{"compound": "vacuum-separated ZrO2 (101) slab containing 3 cation planes and constructed from the nonpolar orthorhombic structure (space group Pbcn)", "system": "indexed on a 5.0 × 5.6 × 5.2 Å cell, bare", "method": "r2SCAN+rVV10", "remark": "not checked against measurements", "energy of the crystal that it was cut from relative to the bulk monoclinic (P21/c) phase [meV per cation]": 142.5}
{"compound": "free-standing (001) slab of tetragonal (P42/nmc) HfO2 with 6 cation layers", "system": "indexed on a 3.6 × 3.6 × 5.2 Å cell, with 1 HF taken up on each face per 25 Å² cell", "method": "HSE06 on r2SCAN+rVV10 geometries", "remark": "not checked against measurements", "energy of the crystal that it was cut from relative to the bulk monoclinic (P21/c) phase [meV per cation]": 154.7}
{"compound": "freestanding Hf0.5Zr0.5O2 membrane with (011) faces and 8 cation layers, derived from the polar oIII polymorph (Pca2_1)", "system": "polar axis c, Hf and Zr in alternate planes, bare, faces named by its polarization as cut", "method": "r2SCAN+rVV10", "remark": "not checked against measurements", "energy of the crystal that it was cut from relative to the bulk monoclinic (P21/c) phase [meV per cation]": 38.7}